Task: estimate the r²SCAN result for NaGdP2S6 in P-1.
Answer: gadolinium site moment 6.99 Bohr magnetons

Task: estimate the r2SCAN+U result for RbIn2NpI6 in R3.
Answer: neptunium site moment 3.87 Bohr magnetons

Task: estimate the r2SCAN+U+rVV10 result for Cs3KCr2Br9 in P-3m1.
Answer: chromium site moment 3.26 Bohr magnetons

Q: What does r2SCAN+U give for Sr2CrO4 in Pnma?
A: The chromium site moment is 1.47 Bohr magnetons.

Q: What does r²SCAN give for PtNi₃Mo in P1̄, no. 2?
A: The platinum site moment is 0.07 Bohr magnetons.

Q: What does r²SCAN give for PtAgCl₂F₄ in C2/m, no. 12?
A: The silver site moment is 0.34 Bohr magnetons, the platinum site moment is 0.10 Bohr magnetons and the chlorine site moment is 0.14 Bohr magnetons.

Q: What does r²SCAN give for Zn₂Co₄Fe in Cmmm, no. 65?
A: The iron site moment is 2.96 Bohr magnetons and the zinc site moment is -0.03 Bohr magnetons.

Task: estimate the r²SCAN result for Ti₂Cr₄Cu₃Se₁₂ in C2/c, no. 15.
Answer: titanium site moment 0.08 Bohr magnetons